r2SCAN+rVV10 run on CsAgPu2S4 in Cmcm finished: electron density of states mass = 5.4 m_e, effective density of conduction states at 300 K = 3.1e+20 per cm³, distance to the next conduction band of its spin = 0.00 eV, distance to the conduction bottom of the other spin = 0.96 eV, hole mass = 0.66 m_e, hole density of states mass = 0.37 m_e
r²SCAN run on Ca-Ta-Rh compound CaTaRh in #129 finished: mean interband ε2 from 800 to 2500 nm = 12
r²SCAN run on palladium antimonide Pd4Sb in #2 finished: mean Bader charge (Pd) = -0.17 e, mean Bader charge (Sb) = 0.70 e
r2SCAN+rVV10 run on Mg-Rh-Bi compound Mg2RhBi5 in #63 finished: interband ε2 (0.5 eV) = 53, interband ε2 (0.75 eV) = 60, interband ε2 (1 eV) = 52, interband ε2 (1.25 eV) = 37, interband ε2 (1.5 eV) = 33, interband ε2 (2 eV) = 26
r2SCAN+rVV10 run on Sr2CuO2ICl in #107 finished: net moment = 0.00 μB per atom
r²SCAN run on TiMnCu4Al2 in P4/mmm finished: bulk modulus = 138 GPa
r²SCAN run on Y4Ru3Ag in P4/mmm finished: volume = 20.6 Å³ per atom
r²SCAN run on HfZrNbPd in P4mm finished: plasma frequency = 5.00 eV, rms Fermi velocity = 4.78 ×10⁵ m/s, resistivity times mean free path = 9.88 ×10⁻¹⁶ Ω m², lowest plasma frequency = 3.94 eV, highest plasma frequency = 5.46 eV, resistivity times mean free path along best axis = 8.31 ×10⁻¹⁶ Ω m²